r²SCAN gives Ba4PtP (P2/m) (+0.5% biaxial strain in the (010) plane) a V/N of 49 Å^3/atom. GGA-PBEsol gives SiSn (P63mc) a V/N of 27 Å^3/atom. GGA-PBEsol gives ordered Zn0.25Cd0.75S0.25Se0.5Te0.25 (Cm) (+1% uniaxial strain along [010]) a V/N of 27 Å^3/atom. GGA-PBEsol predicts that TaSb2N3 (P4/mmm) has a V/N of 14 Å^3/atom. r²SCAN gives ordered SnSe0.8Te0.2 (Immm) a V/N of 28 Å^3/atom. MACE-MPA-0 (machine-learned potential) gives ordered Sr1.5Ca0.5Bi3 (C2) a V/N of 36 Å^3/atom. r²SCAN predicts that CrWPt8Pd2 (Fmmm) has a V/N of 15 Å^3/atom. SG4 predicts that SrIr3B2 (P6/mmm) has a V/N of 14 Å^3/atom. r²SCAN gives SrPtCuZn (R3m) a V/N of 21 Å^3/atom. rVV10 gives ZrSn2Se6 (P-3m1) a V/N of 27 Å^3/atom. r²SCAN predicts that chalcopyrite BeSiAs2 has a V/N of 19 Å^3/atom. GFN1-xTB (tight binding) predicts that Ga6N5As (P31m) has a V/N of 14 Å^3/atom. GGA-PBEsol gives Al4CN2O (I-42m) (at 9 GPa) a V/N of 10 Å^3/atom. SevenNet-l3i5 (machine-learned potential) gives barium metatantalate (P-31m) (-1.5% biaxial strain in the (11-20) plane) a V/N of 16 Å^3/atom. r²SCAN predicts that CaCuAsN (P4/nmm) has a V/N of 16 Å^3/atom. MACE-MPA-0 (machine-learned potential) predicts that ordered Cs0.25Rb0.25K0.5CdAs (C2/m) has a V/N of 33 Å^3/atom.